Computed values

p(2×2)-O/Ir(111) (0.25 ML, fcc hollow), surface Ir atom (bonded to 9 Ir, and to Br of the adsorbate; 1.2 Å below the adsorbate-free surface's top heavy atom) beside adsorbed atomic Br, 0.98 nm⁻² coverage | RPBE ΔSCF on r2SCAN+rVV10 geometries | BE(Ir 4f7/2) relative to the Fermi edge with single-line experimental calibration 60.52 eV | XPS chemical shift of Ir 4f7/2 from the substrate component -0.29 eV